* silver tantalate/yttrium scandate heterojunction, coherently strained to (001)-oriented La<sub>0.5</sub>Bi<sub>0.5</sub>ScO<sub>3</sub>: a dielectric-dependent hybrid + spin-orbit coupling valence band offset of AgTaO<sub>3</sub> with respect to YScO<sub>3</sub> 0.628 eV, calculated energy gap of AgTaO<sub>3</sub> 3.168 eV, calculated energy gap of YScO<sub>3</sub> 6.334 eV
* Ga<sub>0.1875</sub>Al<sub>0.8125</sub>N/aluminum nitride heterojunction, coherently strained to (0001)-oriented Al<sub>0.5</sub>Ga<sub>0.5</sub>N: HSE06 + spin-orbit coupling (remark: this method failed a lab check: barrier for holes) valence band offset of Ga0.1875Al0.8125N with respect to AlN 0.062 eV